DFT results

1. Ga4Al3As4Sb3 in P1, tin substituting for arsenic (site 3 of 4), substitution level 1/8: HSE06 (remark: doubtful: it includes the strain energy of another functional's geometry) substitution energy E_sub 1.9 eV
2. Heusler TiCo2Al in Fm-3m, rhenium substituting for titanium, substitution level 1/8: OFR2 (remark: doubtful: it includes the strain energy of another functional's geometry) substitution energy E_sub 1.7 eV
3. Hf3Ta4NbC8 in P2/m, Zr substituting for Ta (site 1 of 3), 1 in 8: PET-OMAD-S (machine-learned potential) substitution energy E_sub -0.5 eV
4. Ba8Pd3Cu in R-3m, Li substituting for Pd, 1 in 6: r²SCAN+D3(BJ)-ATM (remark: doubtful: it includes the strain energy of another functional's geometry) substitution energy E_sub 2.0 eV
5. GeSi5C2 in P3m1, P substituting for C (next to 4 Si), 1 in 8: HSE06 (remark: doubtful: it includes the strain energy of another functional's geometry) substitution energy E_sub -0.7 eV
6. Hf3ZnO in Cmcm, Ni substituting for Zn, 1 in 6: PBEsol substitution energy E_sub -0.5 eV
7. ZrZnInAl in Pmmm, silver substituting for indium, substitution level 1/8: WC (remark: doubtful: it includes the strain energy of another functional's geometry) substitution energy E_sub -0.2 eV
8. Ca4AuBi3 in P4/mmm, silver substituting for gold, substitution level 1/4: HSE06 substitution energy E_sub 0.8 eV
9. InGa7Se4S4 in Pm, arsenic substituting for selenium (site 3 of 4), substitution level 1/8: LDA (remark: doubtful: it includes the strain energy of another functional's geometry) substitution energy E_sub 1.4 eV
10. La2ZnO4 in P-1, arsenic substituting for oxygen (site 4 of 4), substitution level 1/16: r²SCAN+D3(BJ) substitution energy E_sub 4.2 eV
11. ScCu2InO4 in C2/m, nickel substituting for copper (site 2 of 3), substitution level 1/8: HSE06 (remark: doubtful: it includes the strain energy of another functional's geometry) substitution energy E_sub -0.1 eV
12. FeCo2NiSe6 in R3, magnesium substituting for cobalt (site 2 of 2), substitution level 1/6: r²SCAN (remark: doubtful) substitution energy E_sub -2.3 eV
13. Mg3Pb3P2TeO14 in P321, antimony substituting for phosphorus, substitution level 1/4: r²SCAN substitution energy E_sub 5.3 eV
14. NbRh in P4/mmm, vanadium substituting for niobium, substitution level 1/16: r²SCAN substitution energy E_sub 0.1 eV
15. wurtzite GaP, lithium substituting for gallium, substitution level 1/18: r²SCAN (remark: doubtful) substitution energy E_sub 2.0 eV
16. Ge6Si5C in Pm, phosphorus substituting for silicon (site 2 of 5), substitution level 1/10: PET-MAD-S 1.6 (machine-learned potential) substitution energy E_sub 0.0 eV
17. monoclinic Cs2CdI4 in P2_1/m, gold substituting for cadmium, substitution level 1/4: HSE06 (remark: doubtful: it includes the strain energy of another functional's geometry) substitution energy E_sub 2.9 eV
18. Sn2GeSi3N8 in Cm, carbon substituting for nitrogen (site 1 of 6), substitution level 1/16: MACE-MPA-0 (machine-learned potential) substitution energy E_sub 2.1 eV
19. La2Pt3NiSi4 in C222, germanium substituting for silicon (site 2 of 3), substitution level 1/12: PBEsol substitution energy E_sub 0.5 eV
20. Ti4As3 in I-43d, zinc substituting for arsenic, substitution level 1/12: LDA (remark: doubtful: it includes the strain energy of another functional's geometry) substitution energy E_sub 1.7 eV
21. CuIn4AlSe8 in P-42m, antimony substituting for selenium (next to 1 Cu and 2 In), substitution level 1/16: PBEsol substitution energy E_sub 1.4 eV
22. rhombohedral LaAlO3, zinc substituting for aluminum, substitution level 1/14: PBEsol substitution energy E_sub 6.4 eV
23. tetragonal spinel NiCr2O4, aluminum substituting for nickel, substitution level 1/4: optB88-vdW (remark: doubtful: it includes the strain energy of another functional's geometry) substitution energy E_sub -5.7 eV
24. YCuS2 in P2_12_12_1, nitrogen substituting for sulfur (site 1 of 2), substitution level 1/16: r²SCAN substitution energy E_sub 2.4 eV